Calculated properties

According to HSE06 + one-dimensional multiphonon theory, a vacancy of C next to interstitial H in 4H-SiC [P63mc] (on the quasi-cubic site of C, net spin 0 μB at charge +1 and 1 μB at charge 0) (remark: from an extrapolated curve; other routes probably dominate; such values missed their lab check badly, and real capture can be far faster) has an electron trapping cross-section at room temperature, direct multiphonon mechanism, trap charge +1 before capture of 1.8e-17 cm², an electron trapping cross-section at 150 K, direct multiphonon mechanism, trap charge +1 before capture of 2.1e-17 cm², an electron trapping cross-section at 450 K, direct multiphonon mechanism, trap charge +1 before capture of 2.4e-17 cm², an electron trapping coefficient at room temperature via direct multiphonon emission, trap charge state +1 prior to capture of 3.5e-10 cm³/s and an activation energy of the electron capture cross-section near 300 K, charge state +1 of 0.01 eV.
According to r²SCAN + one-dimensional multiphonon theory with HSE06 coupling, P on N's site next to interstitial H in wurtzite GaN [P63mc] (net spin 1 μB at charge 0 and 0 μB at charge -1, in a metastable form at charge 0) (remark: one charge is never the lowest (negative U); such values missed their lab check badly, and real capture can be far faster) has an electron trapping cross-section at room temperature, direct multiphonon mechanism, trap charge 0 before capture of 1.2e-14 cm².
According to r²SCAN + one-dimensional multiphonon theory with HSE06 coupling, a titanium–nitrogen defect pair (Ti_Hf–N_i) in monoclinic hafnia (net spin 1 μB at charge -2 and 0 μB at charge -3, in a metastable form at charge -2) (remark: one charge is never the lowest (negative U); the same atoms are lower as another defect; the host also self-traps holes; from an extrapolated curve; other routes probably dominate; near or past the s-wave limit, so it only shows fast capture; such values missed their lab check badly, and real capture can be far faster) has a hole trapping cross-section at room temperature, direct multiphonon mechanism, trap charge -3 before capture of 1.4e-14 cm².
At the HSE06 + one-dimensional multiphonon theory level, substitutional gold on the titanium site in rutile titania [P42/mnm] (net spin 1 μB at charge 0 and 0 μB at charge -1, in a metastable form at charge 0 and -1) (remark: one charge is never the lowest (negative U); depends on the cell's size; a lower state was found; from an extrapolated curve; depends on where the coupling is taken; such values missed their lab check badly, and real capture can be far faster) shows an electron trapping cross-section at room temperature, direct multiphonon mechanism, trap charge 0 before capture of 1.1e-17 cm², an electron trapping cross-section at 150 K, direct multiphonon mechanism, trap charge 0 before capture of 5e-18 cm², an electron trapping cross-section at 450 K, direct multiphonon mechanism, trap charge 0 before capture of 2.5e-17 cm², an electron trapping coefficient at room temperature via direct multiphonon emission, trap charge state 0 prior to capture of 1.4e-10 cm³/s and an activation energy of the electron capture cross-section near 300 K, charge state 0 of 0.05 eV.
At the r²SCAN + one-dimensional multiphonon theory with HSE06 coupling level, a vacancy–hydrogen defect pair (V_Ga–H_i) in β-gallium(III) oxide [C2/m] (on the Ga site with 4 O neighbours at a mean 1.84 Å, net spin 2 μB at charge 0 and 1 μB at charge -1, in a metastable form at charge 0) (remark: one charge is never the lowest (negative U); the spin is unsure; the host also self-traps holes; from an extrapolated curve; near or past the s-wave limit, so it only shows fast capture; such values missed their lab check badly, and real capture can be far faster) shows a hole trapping cross-section at room temperature, direct multiphonon mechanism, trap charge -1 before capture of 1.4e-14 cm².
According to DD-r²SCAN + one-dimensional multiphonon theory with HSE06 coupling, Ag on In's site in bixbyite In2O3 [Ia-3] (on the In site with 6 O neighbours at a mean 2.18 Å, net spin 0 μB at charge +2 and 1 μB at charge +1) (remark: a lower electronic state was found; from an extrapolated curve; other routes probably dominate; depends on where the coupling is taken; such values missed their lab check badly, and real capture can be far faster) has an electron trapping cross-section at room temperature, direct multiphonon mechanism, trap charge +2 before capture of 4e-22 cm².
According to HISS + one-dimensional multiphonon theory with HSE06 coupling, substitutional rhenium on the indium site in InP (indium(III) phosphide) (net spin 2 μB at charge +2 and 1 μB at charge +1) (remark: other routes probably dominate; such values missed their lab check badly, and real capture can be far faster) has a hole trapping cross-section at room temperature, direct multiphonon mechanism, trap charge +1 before capture of 3e-21 cm².
At the DD-r²SCAN + one-dimensional multiphonon theory with HSE06 coupling level, substitutional nitrogen on the oxygen site in hexagonal lanthana [P-3m1] (net spin 0 μB at charge +7 and 1 μB at charge +6, in a metastable form at charge +6) (remark: it has rearranged away from the named sites; one charge is never the lowest (negative U); an unsure charge correction; from an extrapolated curve; other routes probably dominate; such values missed their lab check badly, and real capture can be far faster) shows an electron trapping cross-section at room temperature, direct multiphonon mechanism, trap charge +7 before capture of 2.7e-16 cm².
According to DD-r²SCAN + one-dimensional multiphonon theory with HSE06 coupling, a hafnium–oxygen defect pair (Hf_In–O_i) in InGaZnO4 (IGZO) [P2/m] (with its cations ordered, on the In site with 6 O neighbours at a mean 2.19 Å, net spin 1 μB at charge +2 and 0 μB at charge +1) (remark: other routes probably dominate; such values missed their lab check badly, and real capture can be far faster) has an electron trapping cross-section at room temperature, direct multiphonon mechanism, trap charge +2 before capture of 1.2e-21 cm².
At the HISS + one-dimensional multiphonon theory with HSE06 coupling level, substitutional antimony on the zinc site in ZnO (zinc(II) oxide) (net spin 0 μB at charge +3 and 1 μB at charge +2, in a metastable form at charge +2) (remark: one charge is never the lowest (negative U); from an extrapolated curve; near or past the s-wave limit, so it only shows fast capture; such values missed their lab check badly, and real capture can be far faster) shows an electron trapping cross-section at room temperature, direct multiphonon mechanism, trap charge +3 before capture of 2.2e-11 cm².
At the HISS + one-dimensional multiphonon theory with HSE06 coupling level, a vacancy–vacancy defect pair (V_O–V_O) in ordered Hf0.5Zr0.5O2 [Pc] (on the O site with 2 Hf + 1 Zr neighbours at a mean 2.11 Å and the O site with 2 Hf + 2 Zr neighbours at a mean 2.19 Å, net spin 0 μB at charge +2 and 1 μB at charge +1) (remark: a lower electronic state was found; from an extrapolated curve; such values missed their lab check badly, and real capture can be far faster) shows an electron trapping cross-section at room temperature, direct multiphonon mechanism, trap charge +2 before capture of 7.5e-15 cm².
At the HSE06 + one-dimensional multiphonon theory level, substitutional carbon on the oxygen site in monoclinic zirconium dioxide (on the O site with 4 Zr neighbours at a mean 2.21 Å, net spin 1 μB at charge +1 and 0 μB at charge 0, in a metastable form at charge +1) (remark: one charge is never the lowest (negative U); the host also self-traps holes; depends on where the coupling is taken; such values missed their lab check badly, and real capture can be far faster) shows a hole trapping cross-section at room temperature, direct multiphonon mechanism, trap charge 0 before capture of 1.5e-23 cm², a hole trapping cross-section at 150 K, direct multiphonon mechanism, trap charge 0 before capture of 1.7e-24 cm², a hole trapping cross-section at 450 K, direct multiphonon mechanism, trap charge 0 before capture of 1.4e-22 cm², a direct multiphonon hole capture coefficient at room temperature for the defect in charge state 0 of 9.7e-17 cm³/s and an E_a of the hole-capture cross-section σ_p(T) around 300 K (initial charge state q = 0) of 0.12 eV.